{"formula": "a-Ga-Zn-O (cation ratio Ga:Zn = 5:1)", "case": "Ga atom (bonded to 5 O; 3.61 Å from the defect) at interstitial H (charge -1; as a hydroxyl; nearest metals Ga at 2.5 Å, Zn at 2.5 Å, Ga at 2.6 Å, Ga at 2.7 Å and Ga at 2.9 Å)", "xc": "r2SCAN", "remark": "such values missed their lab check; a learned potential made the glass; metals trap two of the electrons", "C_Q (e²qQ/h) of ⁷¹Ga [MHz]": 17.7, "η (EFG)": 0.70}
{"formula": "pristine Al(111)", "case": "ordered monolayer of the phosphonic acid C12H24F3O3P (R-PO(OH)2 → RPO3H* + ½ H2, R = 12,12,12-trifluorododecyl), 1-molecule cell, 3.63 molecules/nm²", "xc": "rev-vdW-DF2", "remark": "not checked against measurements; a thicker slab binds a little more weakly", "monolayer formation energy per molecule from the uncoated substrate and the vapor (negative values favorable) [eV]": -3.48, "SAM formation energy per area vs the unfunctionalized surface and gas-phase precursor (favorable when negative) [eV/nm²]": -12.6}
{"formula": "clean TiN(100) after replacing N with 3 Cl at 1.4 nm⁻²", "case": "recoil ejection of TiCl from the surface, kick along the outward normal to the entire TiCl group with the ligands it shares with neighbours, 4 Ti–N and 3 Cl–Ti surface bonds, Ti 2.53 Å beneath the top atom, cell area 0.71 nm², 0 K", "xc": "PBEsol on r²SCAN geometries", "remark": "not checked against measurements", "single-point removal energy of neutral TiCl with no geometry optimization [eV]": 10.68}
{"formula": "dimerized Si0.5Ge0.5(100) (2×1) with one Cl adsorbed on every dimer atom", "case": "one impact of a neutral 50 eV Ar atom, incident at 75° from the normal, on a line that passes 1.85 Å from Cl 1.9 Å above the top and 1.08 Å from Cl 2.0 Å above the top, slab at 0 K, at the moment of the greatest force on the projectile", "xc": "RPBE on r²SCAN geometries", "remark": "not checked against measurements; one trajectory, not a mean", "potential energy V (zero for the slab at rest with the projectile far away) [eV]": 7.43}
{"formula": "hydroxylated wurtzite ZnO(10-10) with 3.0 terminal OH, 3.0 bridging OH and 3.0 H2O per nm²", "case": "surface O atom (bonded to H and Zn, and to B of the adsorbate; donating an H bond to O; level with the adsorbate-free surface's top heavy atom) beside the adsorbed product of the step O-H* + BCl3 → O-BCl2* + HCl, surface coverage 0.75 nm⁻²", "xc": "r²SCAN on r²SCAN+rVV10 geometries", "remark": "the product may have lower forms", "initial-state Bader charge of O (no core hole) [e]": -1.43, "final-state partial charge on O from Bader analysis, including the charge of the core hole [e]": -0.87}
{"formula": "amorphous In-Ga-Zn-O (In:Ga:Zn = 1:1:2)", "case": "Ga atom (bonded to 4 O; 3.73 Å from the defect) (the higher in shift of 2 such) at an O vacancy with one H 4.8 Å away (charge -1; as H on metal; the missing O was bonded to 1 In and 2 Zn; the metals nearest to the vacant site are In at 1.4 Å, Zn at 2.0 Å, Zn at 2.5 Å, Zn at 3.1 Å and Zn at 3.3 Å)", "xc": "r2SCAN", "remark": "not checked against measurements; a learned potential made the glass; metals trap two of the electrons, and in HSE06 such forms are almost never as stable as charge +1; without the cell's charged background, about 0.2 eV higher per unit of positive charge; with the core hole its sign may differ", "initial-state Ga 1s core-level shift (CLS) from the mean Ga binding energy in the defect-free film [eV]": 0.26, "initial-state contribution to the Ga 1s binding energy shift, referenced to the same atom with no defect present [eV]": -0.10}
{"formula": "F_O in amorphous In-Ga oxide (In:Ga = 1:1)", "case": "at an O position whose bonds measured 1.88 and 1.90 Å to Ga and 2.18 Å to In before the defect was introduced", "xc": "HSE06 (relaxed in HSE06)", "remark": "a learned potential made the glass; not checked against measurements; one site in one model; one of its charges may have a lower form; a lower form exists; may include the glass's own relaxation; it settled at another place or with other bonds", "(-1/+1) CTL below the CBM [eV]": -0.89}
{"formula": "YAG (Y3Al5O12)", "sg": "Ia-3d", "case": "Cu on Al's site, on the 16a site with 6 O neighbours at a mean 1.92 Å", "xc": "DD-RSH-CAM", "remark": "less sure for a partly filled d or f shell; the carriers may be the host's own; a charge may not be stable; the host's gap may be too wide; this method missed its lab check", "(+1/+2) CTL above the VBM [eV]": 0.88, "(+1/+2) CTL below the CBM [eV]": 7.20}
{"formula": "the reaction Co(tmeda)Cl2* → Co(CH3N(CH2)CH2CH2N(CH3)CH3)Cl2* + H* on Si-terminated CoSi2(111) precovered with 2.7 N(CH3)2 per nm²", "case": "1.49 nm² cell, tmeda: tetramethylethylenediamine", "xc": "harmonic transition-state theory on RPBE//rev-vdW-DF2", "remark": "a bond is so stretched that an adsorbate may be little more than its pieces; includes a transfer of charge that depends on the cell, and is probably overstated; may be too fast, as any rise to the separated fragments isn't counted; further bonds break past the saddle; the reactant is unbound in this method, so this means little", "log10(k1/s⁻¹), forward step, T = 200 °C": -8.8, "log10(k1/s⁻¹), forward step, T = 300 °C": -5.1, "log10(k1/s⁻¹), forward step, T = 400 °C": -2.4}
{"formula": "4H-silicon carbide", "sg": "P6_3mc, No. 186", "case": "Vac_{C}–N_{C} complex, hexagonal and quasi-cubic C sites, net spin 0 μB at charge +1 and 1 μB at charge 0, metastable configuration at charge 0", "xc": "r2SCAN", "remark": "the carrier changes its orbital on the way; such barriers missed their lab check, and real ones can be far lower", "activation barrier for capture of an electron at charge +1, Marcus model [eV]": 0.03, "hole capture barrier Eb (classical, CCD, initial charge state q = 0) [eV]": 0.84, "Eb (Marcus), hole capture, q = 0 [eV]": 0.53}
{"formula": "BN", "sg": "F-43m", "case": "recoiling B atom, bonded to 4 N, 184-atom cell at 0 K, kicked about 3° off [-1-1-1], 68° from pointing at a bonded neighbour, on a line that passes 0.2 Å from the N atom 4.7 Å ahead", "xc": "r²SCAN molecular dynamics", "maximum kinetic energy of any atom other than the PKA at a recoil energy of 24.8 eV [eV]": 3.4, "maximum kinetic energy of any atom other than the PKA at a recoil energy of 29.7 eV [eV]": 2.5, "maximum kinetic energy of any atom other than the PKA at a recoil energy of 35.7 eV [eV]": 5.3, "maximum kinetic energy of any atom other than the PKA at a recoil energy of 42.8 eV [eV]": 10.8, "maximum kinetic energy of any atom other than the PKA at a recoil energy of 51.4 eV [eV]": 17.8, "maximum kinetic energy of any atom other than the PKA at a recoil energy of 56.3 eV [eV]": 22.1}
{"formula": "β-Si3N4(0001) with 6.0 NH2 and 6.0 NH per nm²", "case": "band of the rock of NH2 bonded to Si (one mode per cell) at the reacting site after the step N-HfCl3* + N2H4 → N-HfCl2(NHNH2)* + HCl (earlier: HfCl4 binds at N-H and loses Cl as HCl), 1.5 nm² cell", "xc": "PBEsol", "remark": "not checked against measurements; the product may have lower forms; less sure, as it couples to atoms that were held", "infrared band strength per cell for out-of-plane polarisation [km/mol]": 10}